[ωB97M-V/C-PCM//B3LYP-D4] aqueous-phase silicon–oxygen bond scission by HF in silicon oxynitride modeled as the Si(OH)3-OSi(NH2)3 cluster, associative pathway, 3 additional explicit waters, etchant concentration 1 mol/L (remark: this method missed its lab check): Gibbs free energy of the reactant complex relative to the separated reactants at 25 °C = -13.6 kJ/mol, free energy of the Si–F bond-forming transition state TS1 relative to the isolated reactants at 25 °C = 19.1 kJ/mol, Gibbs free energy of the intermediate (adduct) relative to the separated reactants at 25 °C = -8.6 kJ/mol, Gibbs energy at 25 °C of the second transition state, where the silicon–oxygen bond breaks, referenced to infinitely separated reactants = 29.0 kJ/mol, ΔGPC relative to isolated reactants (T = 25 °C) = 10.3 kJ/mol